Relaxed structures from a DFT study of Ge on Al's site in a stack of amorphous Al2O3 between Mo(110) electrodes with 6.2 more O per nm²

They can include metastable forms and reference structures, such as a clean host or a free molecule. Learned potentials proposed many of the starting structures, and made any amorphous part.

A periodic cell (Al65GeMo80O113), relaxed in r2SCAN:
259
Lattice="10.3305 0 0 -0.961 10.8722 0 -0.2995 -0.2662 28.168" pbc="T T T"
Mo 1.667 2.387 0.001
Mo 9.435 2.909 0.017
Mo 6.565 3.776 0.023
Mo 8.848 5.769 0.026
Mo 6.94 1.062 0.11
Mo 4.308 1.613 0.094
Mo 1.121 5.22 0.097
Mo 3.48 9.852 0.056
Mo 0.88 10.546 0.1
Mo 3.625 7.188 0.187
Mo -0.398 9.494 2.125
Mo 7.325 10.099 2.128
Mo 3.001 0.639 2.203
Mo 0.349 1.324 2.247
Mo 8.004 1.943 2.21
Mo 5.375 2.652 2.249
Mo 2.741 3.364 2.155
Mo 0.065 4.006 2.239
Mo 7.753 4.716 2.185
Mo 5.124 5.376 2.243
Mo 2.493 6.069 2.214
Mo -0.165 6.811 2.222
Mo 7.508 7.452 2.171
Mo 4.902 8.097 2.196
Mo 2.211 8.803 2.283
Mo 4.677 10.753 2.251
Mo 9.469 0.282 4.414
Mo 1.55 2.314 4.438
Mo 6.596 3.665 4.445
Mo 3.953 4.371 4.439
Mo 1.306 5.058 4.432
Mo 8.973 5.737 4.445
Mo 6.355 6.409 4.418
Mo 1.06 7.777 4.41
Mo 8.727 8.466 4.437
Mo 6.872 0.957 4.468
Mo 4.189 1.639 4.458
Mo 9.229 3.027 4.45
Mo 3.708 7.099 4.464
Mo 6.107 9.132 4.468
Mo 3.484 9.801 4.459
Mo 0.812 10.472 4.455
Mo 7.773 4.684 6.649
Mo 5.14 5.354 6.646
Mo -0.373 9.455 6.616
Mo 3.019 0.587 6.707
Mo 0.339 1.283 6.669
Mo 8.04 1.923 6.697
Mo 5.43 2.621 6.655
Mo 2.74 3.325 6.658
Mo 0.098 3.976 6.66
Mo 2.507 6.024 6.652
Mo -0.144 6.723 6.66
Mo 7.548 7.449 6.654
Mo 4.938 8.059 6.716
Mo 2.29 8.753 6.702
Mo 7.331 10.122 6.771
Mo 4.708 10.762 6.779
Mo 8.969 5.702 8.689
Mo 4.199 1.577 8.835
Mo 9.247 3.087 8.847
Mo 4.059 4.189 8.797
Mo 6.33 6.193 8.838
Mo 1.1 7.783 8.795
Mo 9.631 0.194 8.919
Mo 1.579 2.217 8.863
Mo 6.692 3.53 8.906
Mo 1.382 5.03 8.85
Mo 8.899 8.414 8.931
Mo 0.879 10.404 8.877
Mo 3.699 7.07 9.007
Mo 6.128 8.881 8.986
Mo 3.594 9.659 8.963
Mo 6.843 0.981 9.072
O -0.308 4.636 10.022
O 2.026 6.529 10.136
O 2.631 1.01 10.188
O 2.363 3.748 10.171
O 4.652 5.683 10.192
O 7.312 7.632 10.165
O 6.995 10.483 10.248
O 5.031 0.35 10.264
O -0.037 2.003 10.268
O 4.559 8.505 10.534
O 6.538 4.268 10.943
Ge -0.022 6.968 11.3
Al 3.732 0.445 11.601
O 7.186 1.529 11.7
Al 2.712 3.322 11.801
Al 5.249 5.186 11.817
Al 7.408 7.412 11.909
Al 8.089 0.065 12.031
Al -0.137 2.281 12.018
O 3.98 2.149 12.135
Al 7.266 3.171 12.094
O 8.757 6.356 12.189
O 0.35 8.45 12.322
O 9.812 0.585 12.389
O 5.791 6.82 12.359
Al 4.544 8.216 12.4
O 7.823 9.055 12.423
O 8.967 3.489 12.494
O 3.576 4.724 12.546
O 1.316 10.66 12.517
O 0.736 5.745 12.574
O 3.678 9.999 12.645
O 2.965 7.456 12.706
Al -0.373 10.08 12.68
O 1.355 2.87 12.843
Al 2.005 8.999 12.925
O 5.985 3.905 13.309
Al 9.494 5.017 13.326
Al 2.373 5.898 13.274
Al 4.638 2.703 13.674
O 6.545 10.67 13.788
Al 4.753 10.511 14.147
O 5.021 8.636 14.163
Al 7.709 9.417 14.186
O 5.532 1.413 14.336
O 8.09 5.417 14.412
O -0.878 9.753 14.405
O 1.701 8.747 14.617
Al 1.681 3.316 14.71
O 3.317 2.588 14.849
O 0.017 4.171 14.753
Al 6.708 4.387 14.919
O 2.171 5.2 14.908
O 7.374 7.981 15.086
O 7.936 3.104 15.411
O -0.237 7.024 15.424
Al 0.126 8.789 15.548
Al 8.364 6.628 15.616
O 3.669 10.532 15.628
O 5.846 5.891 15.664
Al 5.578 7.746 15.651
Al 2.811 9.082 15.947
Al 4.646 1.546 15.99
O 5.514 3.423 16.1
Al 0.763 5.651 16.069
O 0.92 2.399 16.181
Al 9.559 3.231 16.211
O 3.871 7.75 16.362
Al 7.082 2.672 16.91
O 1.348 9.328 16.881
O 6.3 9.154 17.02
O 9.186 9.162 17.044
O 6.132 1.178 17.1
O -0.486 4.773 17.114
Al 5.542 4.991 17.24
O 8.061 6.693 17.337
O 1.685 6.427 17.417
O 3.432 1.433 17.462
Al 1.69 1.77 17.632
O 8.742 2.168 17.566
Al 7.744 8.388 17.705
O 7.093 4.269 17.797
Al 3.537 6.725 17.774
O 3.827 4.847 17.904
Al 5.646 10.541 17.9
O 5.395 6.664 18.122
Al 0.178 9.611 18.082
Al 8.642 5.266 18.483
O 1.113 0.391 18.608
O 4.127 9.95 18.57
Al 4.105 0.527 18.842
O 1.639 3.024 18.912
Al 1.094 6.838 19.058
Al 2.939 4.186 19.243
O 7.54 0.343 19.285
Al 8.463 1.964 19.306
O 2.922 7.605 19.265
O 0.288 8.544 19.447
O -0.553 6.361 19.484
O 7.546 8.219 19.502
Al 6.24 6.878 19.639
O 9.226 3.794 19.686
O 7.428 5.665 19.91
O 2.108 10.378 19.887
O 5.074 1.359 19.977
O 2.016 5.503 20.023
Al 3.33 9.125 20.149
Al 0.415 3.091 20.188
O -0.36 1.446 20.333
O 7.131 2.742 20.272
Al 9.152 7.863 20.377
Al 1.447 -0.037 20.47
O 3.769 3.52 20.645
Al 6.456 0.399 20.782
O 4.891 6.636 20.753
Al 7.707 4.3 20.933
Al 5.424 2.804 21.039
Al 3.123 6.561 20.971
O 4.73 9.646 21.133
O -0.855 9.847 21.283
O 2.578 8.112 21.675
Al 9.465 0.488 21.842
O 1.987 0.867 21.834
O 1.076 3.56 21.793
O 6.08 4.378 21.86
O 6.895 10.562 21.915
O 6.014 1.522 22.201
Al 2.867 3.792 22.213
O 9.065 7.536 22.17
O 8.848 4.709 22.27
O 8.885 2.112 22.447
O 3.411 5.486 22.41
Al 5.289 5.905 22.42
Al 5.85 9.181 22.436
O 6.256 7.475 22.656
Al -0.389 3.463 22.826
Al -0.996 9.155 23.118
Al 3.007 0.889 23.213
Al 7.35 1.919 23.227
O 3.672 2.584 23.218
Al 8.912 6.138 23.273
Al 2.198 8.537 23.341
O -0.15 0.127 23.482
O 2.833 10.17 23.655
O 0.5 8.561 23.868
O 5.337 9.203 24.147
O 7.09 3.29 24.301
O 0.026 5.77 24.266
O 5.137 5.871 24.306
O 7.922 8.977 24.314
O 0.13 3.012 24.402
O 7.597 6.128 24.424
Al 6.601 7.683 24.539
O 7.372 0.824 24.604
O 2.507 7.289 24.591
Al 0.478 1.255 24.739
O 2.206 1.305 24.755
O 2.563 4.302 24.86
Al 4.137 10.26 24.938
Al 3.485 5.846 25.037
Al 6.452 4.789 25.05
Al 3.543 2.658 25.16
Al 0.691 7.243 25.197
Al 7.539 10.495 25.231
O 4.844 1.127 25.277
Al 0.821 4.433 25.348
Al 6.302 2.132 25.494
O 5.124 3.556 25.736
O 9.91 0.421 25.988
O 1.195 5.942 26.437
O 6.596 7.706 26.432
O -0.349 8.058 26.459
O 4.158 9.44 26.485
O 4.08 5.862 26.743
O 0.386 3.437 26.844
O 7.057 4.95 26.795
O 7.327 2.268 26.936
O 6.79 10.371 26.899
O 3.003 2.597 26.955
Mo 8.41 7.879 27.879
Mo 5.91 6.324 27.953
Mo 5.707 8.89 27.965
Mo 9.413 0.208 28.068
Mo 3.869 4.197 28.124
Mo 0.722 7.479 28.158

A periodic cell (Al65GeMo80O113), relaxed in r2SCAN:
259
Lattice="10.3305 0 0 -0.961 10.8722 0 -0.2995 -0.2662 28.168" pbc="T T T"
Mo 1.641 2.38 0
Mo 9.409 2.912 0.019
Mo 6.537 3.77 0.022
Mo 8.824 5.763 0.037
Mo 6.912 1.058 0.107
Mo 4.28 1.602 0.09
Mo 1.086 5.208 0.098
Mo 3.452 9.847 0.054
Mo 0.845 10.533 0.089
Mo 3.601 7.18 0.185
Mo -0.431 9.486 2.123
Mo 7.293 10.09 2.128
Mo 2.968 0.632 2.201
Mo 0.317 1.314 2.241
Mo 7.97 1.933 2.211
Mo 5.343 2.643 2.247
Mo 2.71 3.355 2.153
Mo 0.031 3.994 2.246
Mo 7.719 4.707 2.191
Mo 5.093 5.367 2.242
Mo 2.459 6.062 2.213
Mo -0.2 6.801 2.221
Mo 7.476 7.445 2.18
Mo 4.872 8.088 2.196
Mo 4.646 10.741 2.249
Mo 2.177 8.793 2.28
Mo 9.431 0.267 4.409
Mo 4.153 1.623 4.449
Mo 1.508 2.305 4.441
Mo 9.19 3.014 4.446
Mo 6.552 3.653 4.444
Mo 3.913 4.355 4.432
Mo 1.265 5.052 4.434
Mo 6.313 6.399 4.427
Mo 1.016 7.767 4.403
Mo 8.687 8.452 4.44
Mo 0.773 10.461 4.449
Mo 6.838 0.944 4.47
Mo 8.931 5.723 4.456
Mo 3.672 7.087 4.462
Mo 6.072 9.117 4.476
Mo 3.455 9.79 4.451
Mo 2.697 3.311 6.638
Mo 2.465 6.002 6.631
Mo -0.421 9.454 6.609
Mo 2.977 0.584 6.7
Mo 0.298 1.267 6.674
Mo 8.003 1.898 6.688
Mo 5.378 2.611 6.65
Mo 0.052 3.962 6.669
Mo 7.717 4.67 6.654
Mo 5.091 5.341 6.651
Mo -0.205 6.713 6.659
Mo 7.497 7.439 6.689
Mo 4.895 8.036 6.742
Mo 2.25 8.751 6.675
Mo 7.29 10.1 6.79
Mo 4.664 10.746 6.773
Mo 8.901 5.684 8.688
Mo 1.058 7.823 8.682
Mo 4.158 1.576 8.825
Mo 9.211 3.054 8.841
Mo 6.611 3.498 8.85
Mo 3.946 4.215 8.82
Mo 1.328 5.021 8.837
Mo 9.561 0.149 8.927
Mo 1.559 2.231 8.856
Mo 6.232 6.113 8.901
Mo 0.833 10.405 8.866
Mo 3.617 7.106 9.024
Mo 8.847 8.372 9
Mo 6.097 8.861 9.026
Mo 3.546 9.671 8.952
Mo 6.801 0.966 9.079
O -0.354 4.596 9.989
O 2.598 1.019 10.182
O 2.294 3.75 10.201
O 4.48 5.712 10.214
O 1.743 6.589 10.24
O 7.254 7.546 10.167
O 5.001 0.35 10.259
O -0.041 1.985 10.255
O 6.918 10.487 10.323
O 4.5 8.494 10.506
O 6.342 4.341 10.766
Ge 0.109 6.933 11.198
O 7.255 1.896 11.492
Al 3.69 0.446 11.599
Al 2.728 3.303 11.816
Al 5.156 5.204 11.831
Al 8.005 0.401 11.94
Al 7.499 3.619 11.914
Al 7.491 7.077 11.88
Al -0.033 2.161 12.038
O 4.018 2.145 12.111
O 8.256 5.513 12.07
O 0.516 8.41 12.18
O 9.79 0.471 12.29
O 5.763 6.813 12.333
Al 4.57 8.196 12.402
O 8.172 8.592 12.458
O 1.278 10.641 12.482
O 9.11 3.289 12.63
O 3.517 4.73 12.55
Al -0.418 9.913 12.577
O 3.673 9.994 12.626
O 0.634 5.772 12.661
O 2.992 7.439 12.729
O 1.421 2.799 12.877
Al 2.047 9.01 12.922
O 6.026 4 13.248
Al 2.329 5.909 13.305
Al 9.491 4.891 13.366
O 6.541 10.524 13.48
Al 4.772 2.69 13.616
Al 7.738 9.288 14.01
Al 4.768 10.486 14.097
O 5.035 8.636 14.172
O 5.657 1.394 14.294
O -0.869 9.73 14.347
O 8.183 5.444 14.515
O 1.716 8.765 14.606
Al 1.76 3.295 14.735
O 3.423 2.572 14.809
O 0.087 4.157 14.8
Al 6.75 4.426 14.9
O 2.213 5.2 14.935
O 7.385 8.014 15.136
O 7.979 3.124 15.413
O -0.188 7.064 15.478
Al 0.138 8.834 15.531
O 3.683 10.556 15.581
O 5.859 5.909 15.664
Al 8.418 6.685 15.666
Al 5.598 7.763 15.676
Al 2.826 9.107 15.937
Al 4.691 1.559 15.956
O 5.56 3.435 16.071
Al 0.789 5.652 16.083
O 0.981 2.388 16.197
Al 9.603 3.239 16.227
O 3.883 7.78 16.375
Al 7.115 2.693 16.898
O 1.363 9.375 16.867
O 6.299 9.167 17.048
O 9.194 9.203 17.046
O 6.167 1.192 17.08
O -0.455 4.781 17.144
Al 5.565 5 17.229
O 1.712 6.434 17.435
O 8.086 6.724 17.378
O 3.473 1.443 17.46
O 8.771 2.181 17.573
Al 1.734 1.769 17.651
Al 7.757 8.427 17.715
O 7.11 4.281 17.805
Al 3.555 6.736 17.774
O 3.852 4.849 17.903
Al 5.662 10.564 17.904
O 5.41 6.673 18.123
Al 0.192 9.629 18.073
Al 8.668 5.287 18.496
O 1.154 0.398 18.637
O 4.144 9.967 18.571
Al 4.126 0.541 18.848
O 1.666 3.028 18.924
Al 1.117 6.854 19.069
Al 2.962 4.198 19.245
O 7.552 0.36 19.293
Al 8.474 1.979 19.309
O 2.945 7.616 19.275
O -0.53 6.39 19.506
O 7.558 8.244 19.517
O 0.313 8.58 19.455
Al 6.26 6.891 19.636
O 9.247 3.816 19.701
O 7.449 5.683 19.921
O 2.152 10.392 19.917
O 5.099 1.376 19.975
O 2.039 5.512 20.032
Al 3.361 9.134 20.149
Al 0.43 3.088 20.188
O 9.963 1.458 20.333
O 7.15 2.76 20.279
Al 9.165 7.892 20.389
Al 1.479 -0.079 20.478
O 3.79 3.53 20.652
Al 6.471 0.41 20.787
O 4.912 6.644 20.758
Al 7.73 4.315 20.936
Al 5.447 2.819 21.035
Al 3.143 6.57 20.977
O 4.75 9.654 21.14
O -0.851 9.84 21.29
O 2.594 8.116 21.686
Al 9.482 0.495 21.84
O 1.969 0.854 21.844
O 1.092 3.562 21.794
O 6.099 4.39 21.868
O 6.908 10.573 21.926
O 6.024 1.536 22.204
Al 2.881 3.798 22.211
O 9.067 7.543 22.185
O 8.861 4.715 22.283
O 3.428 5.492 22.421
Al 5.305 5.912 22.421
Al 5.863 9.191 22.446
O 8.899 2.117 22.458
O 6.262 7.484 22.671
Al -0.373 3.466 22.823
Al -0.998 9.156 23.131
Al 2.995 0.889 23.218
Al 7.361 1.93 23.229
O 3.663 2.583 23.229
Al 8.917 6.143 23.283
Al 2.199 8.538 23.347
O -0.153 0.125 23.491
O 2.83 10.174 23.661
O 0.502 8.568 23.881
O 5.341 9.214 24.157
O 7.086 3.295 24.309
O 0.029 5.779 24.279
O 5.145 5.879 24.316
O 7.921 8.977 24.328
O 0.134 3.018 24.404
O 7.603 6.13 24.437
Al 6.6 7.682 24.546
O 7.367 0.834 24.606
O 2.505 7.291 24.601
Al 0.469 1.258 24.744
O 2.198 1.302 24.763
O 2.558 4.308 24.871
Al 4.13 10.261 24.943
Al 3.488 5.848 25.028
Al 6.453 4.793 25.055
Al 3.531 2.659 25.164
Al 0.689 7.251 25.207
Al 7.527 10.497 25.231
O 4.836 1.125 25.293
Al 0.817 4.438 25.352
Al 6.294 2.133 25.49
O 5.114 3.556 25.745
O 9.894 0.427 25.994
O 6.584 7.704 26.44
O 1.181 5.947 26.457
O -0.361 8.066 26.467
O 4.136 9.432 26.487
O 4.064 5.86 26.744
O 0.366 3.434 26.843
O 7.04 4.95 26.805
O 7.307 2.265 26.941
O 6.766 10.369 26.897
O 2.98 2.594 26.957
Mo 8.39 7.882 27.884
Mo 5.886 6.324 27.955
Mo 5.683 8.886 27.966
Mo 9.385 0.205 28.071
Mo 3.844 4.196 28.12
Mo 0.696 7.47 28.164

A periodic cell (Al65GeMo80O113), relaxed in r2SCAN:
259
Lattice="10.3305 0 0 -0.961 10.8722 0 -0.2995 -0.2662 28.168" pbc="T T T"
Mo 1.675 2.392 0.007
Mo 9.441 2.91 0.027
Mo 6.572 3.787 0.03
Mo 8.856 5.771 0.028
Mo 6.95 1.065 0.121
Mo 4.321 1.623 0.098
Mo 1.125 5.221 0.101
Mo 3.487 9.861 0.067
Mo 0.889 10.553 0.113
Mo 3.633 7.195 0.19
Mo -0.386 9.496 2.139
Mo 7.339 10.102 2.14
Mo 3.009 0.645 2.217
Mo 8.017 1.947 2.22
Mo 2.748 3.37 2.166
Mo 7.768 4.718 2.196
Mo 5.135 5.381 2.248
Mo 2.501 6.077 2.222
Mo -0.153 6.814 2.229
Mo 7.523 7.454 2.181
Mo 4.912 8.104 2.206
Mo 0.36 1.33 2.26
Mo 5.384 2.658 2.26
Mo 0.077 4.014 2.252
Mo 2.22 8.808 2.294
Mo 4.691 10.759 2.255
Mo 9.489 0.284 4.431
Mo 3.963 4.384 4.447
Mo 6.373 6.415 4.418
Mo 1.076 7.784 4.432
Mo 6.887 0.961 4.476
Mo 4.209 1.647 4.461
Mo 1.565 2.328 4.456
Mo 9.242 3.036 4.463
Mo 6.616 3.674 4.456
Mo 1.31 5.072 4.45
Mo 8.993 5.745 4.468
Mo 3.727 7.102 4.466
Mo 8.756 8.469 4.451
Mo 6.13 9.139 4.476
Mo 3.498 9.803 4.471
Mo 0.828 10.483 4.468
Mo 5.143 5.346 6.634
Mo 3.038 0.588 6.717
Mo 0.356 1.301 6.68
Mo 8.053 1.942 6.701
Mo 5.438 2.624 6.659
Mo 2.748 3.329 6.668
Mo 0.104 4.007 6.69
Mo 7.789 4.698 6.677
Mo 2.518 6.033 6.679
Mo -0.149 6.751 6.721
Mo 7.578 7.457 6.666
Mo 4.965 8.06 6.713
Mo 2.325 8.753 6.708
Mo -0.34 9.461 6.669
Mo 7.362 10.116 6.772
Mo 4.743 10.763 6.791
Mo 4.231 1.584 8.84
Mo 4.052 4.184 8.83
Mo 8.952 5.828 8.797
Mo 6.278 6.145 8.786
Mo 9.615 0.287 8.919
Mo 1.611 2.245 8.874
Mo 9.259 3.124 8.857
Mo 6.702 3.524 8.934
Mo 1.362 5.032 8.89
Mo 1.126 7.778 8.869
Mo 0.963 10.433 8.869
Mo 6.852 0.97 9.043
Mo 3.749 7.05 9.016
Mo 6.258 8.898 8.968
Mo 3.644 9.63 8.961
Mo 9.055 8.566 9.117
O -0.341 4.643 10.034
O 7.47 7.371 10.015
O 2.13 6.493 10.115
O 5.057 0.326 10.249
O 2.659 1.024 10.18
O 2.369 3.755 10.204
O 4.671 5.652 10.221
O 7.015 10.556 10.227
O -0.014 2.019 10.271
O 4.656 8.484 10.486
O 6.565 4.203 10.934
O 9.096 8.875 11.284
Al 3.757 0.383 11.576
Ge 0.294 7.28 11.579
O 7.097 1.539 11.728
Al 2.692 3.292 11.836
Al 5.332 5.171 11.835
Al 7.638 7.535 11.775
Al -0.162 2.262 12.035
Al 7.957 0.078 12.07
Al 7.282 3.164 12.142
O 3.92 2.067 12.171
O 1.267 10.318 12.234
O 8.997 6.502 12.251
O 6.011 6.729 12.315
O 9.727 0.57 12.357
Al 4.924 8.22 12.444
O 6.854 9.038 12.402
Al -0.485 10.025 12.412
O 8.985 3.505 12.498
O 3.661 4.618 12.61
O 0.91 5.648 12.643
O 3.721 10.023 12.667
O 3.268 7.386 12.769
Al 2.2 8.858 12.82
O 1.341 2.792 12.87
O 6.012 3.893 13.314
Al 9.58 5.056 13.309
Al 2.522 5.863 13.348
Al 4.608 2.734 13.665
O 7.541 -0.032 13.949
Al 7.455 9.342 14.143
O 9.31 9.452 14.063
Al 4.766 10.572 14.206
O 5.097 8.708 14.28
O 5.506 1.459 14.362
O 8.109 5.41 14.372
O 1.664 8.694 14.47
Al 1.675 3.308 14.736
O 0.035 4.182 14.781
O 3.3 2.576 14.867
Al 6.721 4.399 14.912
O 2.229 5.167 14.979
O 7.36 7.953 15.161
O 7.931 3.121 15.425
O -0.234 6.985 15.399
Al 0.053 8.756 15.378
Al 8.367 6.595 15.604
O 3.597 10.552 15.617
O 5.841 5.883 15.665
Al 5.563 7.747 15.753
Al 2.76 9.069 15.841
Al 4.612 1.574 15.993
O 5.5 3.43 16.115
Al 0.771 5.63 16.073
O 0.901 2.381 16.19
Al 9.55 3.232 16.226
O 3.811 7.754 16.348
O 1.266 9.341 16.713
Al 7.064 2.675 16.912
O 9.133 9.208 16.912
O 6.263 9.149 17.042
O 6.11 1.178 17.104
O -0.482 4.766 17.137
Al 5.528 4.983 17.234
O 8.088 6.689 17.338
O 1.663 6.434 17.426
O 3.425 1.453 17.482
Al 1.682 1.773 17.638
O 8.724 2.171 17.575
Al 7.744 8.393 17.648
O 7.081 4.274 17.809
Al 3.504 6.731 17.765
O 3.82 4.863 17.919
Al 5.64 10.551 17.912
Al 0.135 9.622 17.956
O 5.384 6.694 18.081
Al 8.644 5.279 18.494
O 1.102 0.374 18.574
O 4.131 9.959 18.592
Al 4.109 0.539 18.846
O 1.631 3.022 18.921
Al 1.076 6.857 19.056
Al 2.928 4.193 19.249
O 7.528 0.356 19.298
Al 8.447 1.975 19.311
O 2.906 7.617 19.264
O 0.254 8.583 19.351
O -0.559 6.384 19.52
O 7.543 8.238 19.46
Al 6.236 6.898 19.606
O 9.221 3.805 19.701
O 7.414 5.681 19.908
O 2.112 10.382 19.88
O 5.065 1.368 19.995
O 2.007 5.512 20.026
Al 3.334 9.136 20.144
Al 0.406 3.084 20.193
O 9.957 1.441 20.319
O 7.124 2.757 20.284
Al 1.437 -0.084 20.423
Al 9.138 7.913 20.365
O 3.766 3.532 20.649
O 4.889 6.652 20.733
Al 6.447 0.407 20.792
Al 7.7 4.318 20.933
Al 5.42 2.814 21.049
Al 3.118 6.572 20.96
O 4.72 9.657 21.15
O -0.872 9.816 21.256
O 2.567 8.117 21.672
Al 9.474 0.482 21.83
O 1.946 0.828 21.812
O 1.074 3.558 21.796
O 6.074 4.393 21.869
O 6.895 10.566 21.923
O 6.018 1.533 22.213
Al 2.864 3.806 22.211
O 9.05 7.54 22.169
O 8.841 4.708 22.277
O 3.414 5.501 22.409
Al 5.286 5.923 22.408
Al 5.844 9.191 22.444
O 8.899 2.105 22.45
O 6.247 7.486 22.657
Al -0.39 3.465 22.828
Al -1.008 9.142 23.12
Al 2.975 0.882 23.187
Al 7.363 1.918 23.23
O 3.654 2.573 23.203
Al 8.911 6.141 23.271
Al 2.19 8.538 23.339
O -0.149 0.111 23.473
O 2.819 10.174 23.657
O 0.492 8.555 23.87
O 5.33 9.21 24.156
O 7.105 3.291 24.306
O 0.022 5.77 24.272
O 5.141 5.893 24.312
O 7.914 8.972 24.323
O 0.128 3.011 24.406
O 7.598 6.131 24.426
Al 6.587 7.677 24.539
O 7.375 0.828 24.611
O 2.505 7.294 24.595
Al 0.471 1.248 24.73
O 2.199 1.302 24.745
O 2.564 4.304 24.854
Al 4.123 10.263 24.942
Al 6.454 4.791 25.043
Al 3.487 5.85 25.036
Al 3.543 2.65 25.149
Al 0.69 7.243 25.199
Al 7.533 10.49 25.235
O 4.844 1.129 25.292
Al 0.823 4.432 25.347
Al 6.305 2.135 25.494
O 5.122 3.561 25.716
O 9.908 0.417 25.986
O 1.2 5.943 26.443
O 6.597 7.708 26.441
O -0.342 8.061 26.469
O 4.156 9.443 26.494
O 4.077 5.86 26.748
O 7.055 4.953 26.799
O 7.326 2.275 26.944
O 0.389 3.441 26.85
O 6.793 10.373 26.909
O 3.007 2.598 26.954
Mo 8.414 7.879 27.883
Mo 5.912 6.327 27.957
Mo 5.713 8.894 27.972
Mo 9.422 0.212 28.07
Mo 3.879 4.194 28.126
Mo 0.729 7.483 28.165
